{"formula": "InGa3Al2P6", "sg": "P3m1", "case": "neutral P vacancy (site 4 of 6), 36-atom cell, from the pure elements", "xc": "MACE-MPA-0 (machine-learned potential)", "defect formation energy [eV]": 3.10}
{"formula": "SnSiO4", "sg": "P-421m", "case": "neutral Si vacancy defect, 24-atom cell, μi = μi(pure element)", "xc": "MACE-MPA-0 (machine-learned potential)", "defect formation energy [eV]": 12.74}